Ag1 Al1 Cu2 (P-6m2, hexagonal) by r2SCAN => density of states within about 0.2 eV of the Fermi level 0.347 states/eV per atom, mean Fermi velocity 9.540 10⁵ m/s, Drude plasma energy (mean over directions) 8.225 eV, Drude plasma energy (in the basal plane) 8.474 eV, Drude plasma energy (along c) 7.704 eV, resistivity times mean free path, ρλ (mean over directions) 8.102 10⁻¹⁶ Ω m²